First-principles data

| Formula | Case | Functional | Remark | Result |
|---|---|---|---|---|
| a-In-Zn-O (cation ratio In:Zn = 1:5) | O atom (bonded to 4 Zn at 1.90 to 2.01 Å), defect-free, melt-quenched sample 6 | DFT-r2SCAN | such values missed their lab check; a learned potential made the glass | ¹⁷O QCC (C_Q) 0.96 MHz; asymmetry parameter η of the electric field gradient tensor 0.60 |
| amorphous In-Ga oxide (In:Ga = 1:2) | O atom (neighbours Ga at 1.85 Å (which has 4 O), Ga at 1.92 Å (4 O), In at 2.11 Å (5 O); 2.26 Å from the defect) at an O vacancy (charge +2; the missing O was bonded to 1 In and 2 Ga; nearest metals Ga at 2.0 Å, Ga at 2.3 Å, In at 2.5 Å, Ga at 2.9 Å and Ga at 3.1 Å) | HSE06 on r2SCAN geometries | such values missed their lab check; a learned potential made the glass | ¹⁷O QCC (C_Q) 5.47 MHz; asymmetry parameter η of the electric field gradient tensor 0.52 |
| In-Ga-Zn oxide (amorphous, 5:1:6 metal atomic ratio) | O atom (bonded to 2 In and 1 Zn; to 2 In and 2 Zn without the defect; 3.97 Å from the defect) at interstitial H (charge -1; as a hydroxyl; nearest metals Zn at 2.3 Å, In at 2.5 Å, Ga at 2.8 Å, In at 3.0 Å and Zn at 3.2 Å) | DFT-r2SCAN | such values missed their lab check; a learned potential made the glass; it may ionize in a larger cell; metals trap two of the electrons, and in HSE06 such forms are almost never as stable as charge +1; includes a lasting rearrangement of the glass | ¹⁷O QCC (C_Q) 4.15 MHz; asymmetry parameter η of the electric field gradient tensor 0.51 |
| amorphous In-Ga-Zn oxide (In:Ga:Zn = 2:1:3) | O atom (bonded to 2 In and 1 Ga; 2.42 Å from the defect) at an O vacancy with two H 3.6 and 3.9 Å away (charge +2; as one H on metal and a hydroxyl; the missing O was bonded to 1 In and 3 Zn; the metals nearest to the vacant site are Zn at 1.7 Å, Zn at 2.2 Å, Zn at 2.2 Å, In at 2.5 Å and Zn at 3.0 Å) | LAK on r2SCAN geometries | such values missed their lab check; a learned potential made the glass | ¹⁷O QCC (C_Q) 4.60 MHz |